Simulation summary

| crystal | space group | method | strongest infrared line wavenumber [cm^-1] | IR intensity of the most intense mode [km/mol] | total intensity of the IR-active modes [km/mol] | highest longitudinal-optic (LO) polar mode frequency [cm^-1] |
|---|---|---|---|---|---|---|
| Ca4Ti4GeSi3O20 | P1 | r2SCAN | 85 | 3841 | 45234 | 1011 |